HSE06 hybrid DFT run on Ca1 Cs2 I4 (I4/mmm, No. 139) finished: volume = 52 Å³/atom
DFT (PBEsol) run on Ba1 La1 O4 V1 (Cmcm, No. 63) finished: volume = 14 Å³/atom